Simulation summary

Calculations on heavily doped Ge (Fd-3m) with V substituting for 0.781% of the host atoms (3.4×10²⁰ cm⁻³) (periodic array of neutral dopants, at the undoped r2SCAN lattice, no spin-orbit coupling, conduction band edge taken at L) with r2SCAN meta-GGA (remark: not checked against measurements) yield a mean energy of the majority-spin V d level in the conduction band above the valence band edge of 0.990 eV, an onset of the majority-spin V d-derived states in the conduction band above the VBM of 0.74 eV, an upper edge of the majority-spin V d band in the conduction band, above the VBM of 1.19 eV, a majority-spin CB V d level occupation of 0.0 % and a V weight of the majority-spin V d level in the conduction band of 42 %. With TASK on r2SCAN geometries, we obtain for cubic SiC (3C, F-43m) doped with 7.6×10²⁰ cm⁻³ V (1.56% of the Si sites) (periodic array of neutral dopants, at the undoped r2SCAN lattice, site symmetry -42m, no spin-orbit coupling) (remark: not checked against measurements; another form is close in energy, and other methods may prefer it) a mean energy of the majority-spin V d level in the conduction band above the valence band edge of 3.18 eV, an onset of the majority-spin V d-derived states in the conduction band above the VBM of 2.71 eV, an upper edge of the majority-spin V d band in the conduction band, above the VBM of 3.87 eV, a majority-spin CB V d level occupation of 0.0 % and a V weight of the majority-spin V d level in the conduction band of 44 %. Calculations on bulk ZnO (P63mc) in which vanadium occupies 2.78% of the zinc positions (impurity density 1.2×10²¹ cm⁻³) (periodic array of neutral dopants, at the undoped r2SCAN lattice, no spin-orbit coupling) with HSE06 on r2SCAN geometries (remark: not checked against measurements) yield a mean energy of the majority-spin V d level in the conduction band above the valence band edge of 5.20 eV, an onset of the majority-spin V d-derived states in the conduction band above the VBM of 4.99 eV, an upper edge of the majority-spin V d band in the conduction band, above the VBM of 5.41 eV, a majority-spin CB V d level occupation of 0.0 % and a V weight of the majority-spin V d level in the conduction band of 60 %.